Compound; Case; Method; Remark; Result
TMS-functionalized α-cristobalite SiO2(101) with 2.4 O-TMS and 2.4 OH per nm²; "surface Si atom (bonded to O and 2 C, and to Si of the adsorbate; 1.4 Å below the adsorbate-free surface's top heavy atom) beside reacted SiF2 (turned into CH3F2Si (with CH3 from the slab, on Si)), surface coverage 0.61 nm⁻²"; HSE06 ΔSCF on r2SCAN+rVV10 geometries; "its lab check passed, but had no case like this; one of several forms of this termination; other products may be lower"; "core-level Si 2p3/2 binding energy (from the vacuum level of the adsorbate-free surface, calibrated to one measured line) 105.84 eV; core-level Si 2p3/2 binding-energy shift (relative to the substrate's own line) -2.02 eV"
bare β-Si3N4(0001); "surface Si atom (bonded to 3 N, and to F of the adsorbate; 0.3 Å below the adsorbate-free surface's top heavy atom; one of 3 alike) beside the adsorbed product of the step WF5* → WF4* + F* (earlier: WF6 dissociates at its bond to F), coverage 0.67 per nm²"; HSE06 ΔSCF on r2SCAN+rVV10 geometries; "its lab check passed, but had no case like this; the surface is metastable, as it has a lower form; the product may have lower forms"; "core-level Si 2p3/2 binding energy (from the vacuum level of the adsorbate-free surface, calibrated to one measured line) 108.16 eV; core-level Si 2p3/2 binding-energy shift (relative to the substrate's own line) 1.35 eV"
Si(100)-(2×1) with the dangling bond of every dimer atom saturated by one Cl; "surface Si atom (bonded to Cl and 2 Si, and to O of the adsorbate; 1.9 Å below the adsorbate-free surface's top heavy atom; one of 2 alike) beside reacted SOCl2 (split into Cl2S (with no bond to the surface) and O (on Si)), surface coverage 0.85 nm⁻²"; PBEsol ΔSCF on r2SCAN+rVV10 geometries; "its lab check passed, but had no case like this; other products may be lower"; "core-level Si 2p3/2 binding energy (from the vacuum level of the adsorbate-free surface, calibrated to one measured line) 106.49 eV; core-level Si 2p3/2 binding-energy shift (relative to the substrate's own line) 1.49 eV"
H-terminated Si0.5Ge0.5(100)-(2×1) (one H per dimer atom); "Si atom (in Cl5Si2; bonded to 3 Cl and Si) of the adsorbed product of the step Si-H* + Si2Cl6 → Si-Si(SiCl3)Cl2* + HCl (SiCl3 = trichlorosilyl), surface coverage 0.82 nm⁻²"; r2SCAN ΔSCF on r2SCAN+rVV10 geometries; "its lab check passed, but had no case like this; one random arrangement of the alloy; the product may have lower forms"; "core-level Si 2p3/2 binding energy (from the vacuum level of the adsorbate-free surface, calibrated to one measured line) 107.42 eV; core-level Si 2p3/2 binding-energy shift (relative to the substrate's own line) 3.47 eV; initial-state part of the Si 2p3/2 shift (relative to the substrate's own line) 2.16 eV; final-state (screening) part of the Si 2p3/2 shift (relative to the substrate's own line) 1.31 eV"